Computed values

TM run on Mg3Au2Zn (Cmmm), -3% uniaxial strain along [010], other dimensions held (remark: doubtful: the k-mesh, or the interpolation on it, may be too coarse) finished: average DOS within approximately ±0.2 eV of the Fermi level = 0.258 states/eV per atom
DFT-PBEsol run on CsCl-type RhIn (Pm3̄m), ε_biax = -1.5% in the (001) plane finished: average DOS within approximately ±0.2 eV of the Fermi level = 0.392 states/eV per atom, average vF = 5.311 10⁵ m/s, mean in-plane stress (negative in compression) = 0.888 GPa
mBEEF run on Ba₂Ag₄CuGe₃ (P4̄m2), ε_biax = +1.5% in the (001) plane (remark: doubtful) finished: average DOS within approximately ±0.2 eV of the Fermi level = 0.400 states/eV per atom
r²SCAN+SOC run on Ta₄Pd₃Au (Pm), ε_biax = +1% in the (100) plane finished: average DOS within approximately ±0.2 eV of the Fermi level = 0.609 states/eV per atom
DFT (LDA) run on ZrCu2Ga (P63/mmc) finished: average DOS within approximately ±0.2 eV of the Fermi level = 0.456 states/eV per atom
DFT (LDA) run on PtNi₃Si₂ (P6̄m2) finished: average DOS within approximately ±0.2 eV of the Fermi level = 0.559 states/eV per atom
MS2 run on Zr₂AuIn₃ (R3̄m) finished: average DOS within approximately ±0.2 eV of the Fermi level = 0.575 states/eV per atom
DFT-HSE06 run on dihafnium sulfide (P6₃/mmc) (remark: doubtful) finished: average DOS within approximately ±0.2 eV of the Fermi level = 0.334 states/eV per atom
DFT-PBEsol run on CoFe (Cmme), +3.38% shear strain between [010] and [100] finished: average DOS within approximately ±0.2 eV of the Fermi level = 1.135 states/eV per atom, average vF = 2.715 10⁵ m/s, near-EF spin polarization = -57.59 %, largest single-site spin moment (m_max) = 2.412 Bohr magnetons, total energy per atom referenced to zero strain = 5.480 meV per atom, shear stress = 4.706 GPa; vs measured: unstrained CoFe (Pm-3m): ordered moment 2.9 μB (for Fe)
DFT (LDA) run on Sn₂ZrS₄Te₂ (P3̄m1), -2.25% strain along the [112̄0] axis, no transverse cell relaxation finished: average DOS within approximately ±0.2 eV of the Fermi level = 0.320 states/eV per atom
DFT-HSE06 run on Ag₈Li (P3̄m1) finished: average DOS within approximately ±0.2 eV of the Fermi level = 0.236 states/eV per atom
DFT-r2SCAN run on Rh₂NiAl₄ (R3̄m) finished: average DOS within approximately ±0.2 eV of the Fermi level = 0.277 states/eV per atom